Calculated properties

Q: What does r²SCAN give for Ni migration by the interstitial mechanism in wurtzite ZnO (space group P63mc) (path: the lowest for long-range travel within one plane, charge +2) (remark: a rival form or path lies close; the supercell may bias an open shell's anisotropy; not checked against measurements)?
A: The slope of the migration barrier with tensile biaxial strain in the (001) plane is -41 meV/%, the slope of the migration barrier with tensile strain under uniaxial stress along [100] (minimum over orientations) is -24 meV/% and the slope of the migration barrier with tensile strain under uniaxial stress along [100] (maximum over orientations) is 8 meV/%.

Task: estimate the PBEsol result for Taᵢ diffusion in C-type Y₂O₃ (path: the lowest for long-range travel, charge +2) (remark: a change of spin could lower the barrier; the supercell may bias an open shell's anisotropy; not checked against measurements).
Answer: slope of the migration barrier with tensile biaxial strain in the (001) plane (minimum over orientations) -195 meV/%, slope of the migration barrier with tensile biaxial strain in the (001) plane (maximum over orientations) 123 meV/%, slope of the migration barrier with tensile strain under uniaxial stress along [110] (minimum over orientations) -172 meV/% and slope of the migration barrier with tensile strain under uniaxial stress along [110] (maximum over orientations) 89 meV/%